B diffusing along a symmetric Σ5 (310)[001] tilt boundary in BCC molybdenum / PBEsol (remark: the same calculation in r2SCAN missed its lab check) / activation energy for diffusion along [001] (including any defect formation energy): 2.15 eV / activation energy for diffusion along [1-30] (including any defect formation energy): 2.15 eV / minimum activation energy over directions, referenced to bulk diffusion: 0.91 eV / Q_gb,min − Q_bulk + E_seg: -2.50 eV